Calculated properties

Compound & Symmetry & Case & Functional & Remark & Result \\
\hline
Si2N2O & Cmc21 & F on O's site next to a vacancy of O, charge +1, atom: N with 3 Si at 1.68 to 1.75 Å, 2.7 Å from the defect & r2SCAN & - & Bader charge of N (ground state) -2.30 e; change in the Bader charge of N (from the perfect crystal) 0.01 e \\
bare TiN(100) surface & - & surface N atom (bonded to 5 Ti, and to Ti of the adsorbate; 0.1 Å above the adsorbate-free surface's top heavy atom) beside intact adsorbed TiCl4, surface coverage 0.86 nm⁻² & r²SCAN on r²SCAN+rVV10 geometries & - & Bader charge of N (ground state) -1.85 e; Bader charge of N (with the core hole, counting its charge) -1.55 e \\
clean Ru(0001) & - & N atom (bonded to 2 C, and to Ru of the surface) of intact adsorbed 1,2,4-triazole, surface coverage 0.99 nm⁻² & r²SCAN on r²SCAN+rVV10 geometries & - & Bader charge of N (ground state) -1.16 e; Bader charge of N (with the core hole, counting its charge) -1.16 e; adsorbate's gain of Bader electrons with the core hole (which overstates the charge transfer) 0.83 \\
bare β-Si3N4 (0001) surface & - & surface N atom (bonded to 3 Si; 1.7 Å below the surface's top heavy atom; N-Si 1.73 Å; one of 3 alike) & r²SCAN on r²SCAN+rVV10 geometries & the surface is metastable, as it has a lower form & Bader charge of N (ground state) -2.29 e; Bader charge of N (with the core hole, counting its charge) -1.71 e \\
bare RuAl(110) surface & - & N atom (bonded to 2 C and Zr; N-C 1.45 Å, N-Zr 2.12 Å) of intact adsorbed Zr(NMe2)4, surface coverage 1.00 nm⁻² & r²SCAN on r²SCAN+rVV10 geometries & - & Bader charge of N (ground state) -1.26 e \\
clean NiSi(010) (Pnma setting, b the shortest axis) & - & N atom (bonded to 2 C and Si, and to Si of the surface) of intact adsorbed SiH3(NiPr2), surface coverage 0.89 nm⁻² & r²SCAN on r²SCAN+rVV10 geometries & the thin slab distorts; the surface is metastable, as it has a lower form & Bader charge of N (ground state) -1.48 e; Bader charge of N (with the core hole, counting its charge) -1.31 e; adsorbate's gain of Bader electrons with the core hole (which overstates the charge transfer) 0.55 \\
clean Al(111) & - & N atom (bonded to 2 C and Hf, and to Al of the surface; one of 2 alike) of intact adsorbed Hf(NMe2)4, surface coverage 0.91 nm⁻² & r²SCAN on r²SCAN+rVV10 geometries & - & Bader charge of N (ground state) -1.47 e; Bader charge of N (with the core hole, counting its charge) -1.31 e; adsorbate's gain of Bader electrons with the core hole (which overstates the charge transfer) 0.51 \\
clean Ir(111) & - & N atom (bonded to 3 F, and to Ir of the surface) of intact adsorbed NF3, surface coverage 0.98 nm⁻² & r²SCAN on r²SCAN+rVV10 geometries & at best metastable, as a reacted form is lower & Bader charge of N (ground state) 0.73 e; Bader charge of N (with the core hole, counting its charge) 0.31 e; adsorbate's gain of Bader electrons with the core hole (which overstates the charge transfer) 1.03 \\
gaseous bis(1-dimethylamino-2-methyl-2-propoxo)nickel (Ni(dmamp)2) & - & N atom (bonded to 3 C and Ni; one of 2 alike), isolated molecular species & r²SCAN on r²SCAN+rVV10 geometries & - & Bader charge of N (ground state) -1.05 e; Bader charge of N (with the core hole, counting its charge) -1.11 e \\
clean C54-TiSi2(001) & - & N atom (bonded to C and N, and to Ti of the surface) of intact adsorbed benzotriazole, surface coverage 0.64 nm⁻² & r²SCAN on r²SCAN+rVV10 geometries & the thin slab distorts; the surface is metastable, as it has a lower form & Bader charge of N (ground state) -0.90 e; Bader charge of N (with the core hole, counting its charge) -0.92 e; adsorbate's gain of Bader electrons with the core hole (which overstates the charge transfer) 0.66 \\
wurtzite GaN & - & As_N-H_i complex, charge -1, atom: N with 4 Ga at 1.91 to 1.99 Å, 2.4 Å from the defect & r2SCAN & - & Bader charge of N (ground state) -1.62 e; change in the Bader charge of N (from the perfect crystal) -0.01 e \\
zinc-blende GaAs & - & As_Ga-N_As complex, charge 0, atom: N with 3 Ga at 1.92 to 1.93 Å, part of the defect & r2SCAN & - & Bader charge of N (ground state) -1.34 e \\
unpassivated silicon (100) in the p(2×2) tilted-dimer structure & - & N atom (in C9H24HfN3; bonded to 2 C and Hf, and to Si of the surface) of the adsorbed product of the step Hf(NEtMe)4 → Hf(NEtMe)3* + NEtMe*, surface coverage 0.85 nm⁻² & r²SCAN on r²SCAN+rVV10 geometries & the product may have lower forms & Bader charge of N (ground state) -1.53 e; Bader charge of N (with the core hole, counting its charge) -1.34 e; adsorbate's gain of Bader electrons with the core hole (which overstates the charge transfer) 0.27 \\
TaC & Fm-3m & N trapped at a vacancy of Ta, N next to 5 Ta, host C displaced off the lattice sites & r2SCAN & - & Bader charge of N -1.68 e; Bader volume of N 11.7 Å³ \\
2H-MoS2 & P63/mmc & C_S-N_S complex, 2H polytype, at the measured lattice, charge -1, atom: N with 1 C at 1.58 Å and 3 Mo at 2.04 Å, part of the defect & r2SCAN & - & Bader charge of N (ground state) -1.06 e \\
wurtzite AlN & P63mc & Ge_Al-N_i complex, charge state -2 & r2SCAN & - & Bader charge of N (one atom 5.0 Å from the defect's centre) -2.41 e \\